Calculated properties

Calculations on a surface Hf atom (bonded to 6 O, and to F of the adsorbate; 1.9 Å below the adsorbate-free surface's top heavy atom) beside intact adsorbed hexafluoroacetylacetone (enol) on OH-terminated m-HfO2(-111) (terminal OH: 2.3 nm⁻², bridging OH: 2.3 nm⁻²) (surface coverage 0.76 nm⁻²) with r2SCAN on r2SCAN+rVV10 geometries (remark: at best metastable, as a reacted form is lower; a bond of the surface opens) yield a Bader atomic charge q(Hf) in the electronic ground state of 2.65 e and an atoms-in-molecules (AIM) charge on Hf with the core vacancy present and its charge counted of 2.79 e.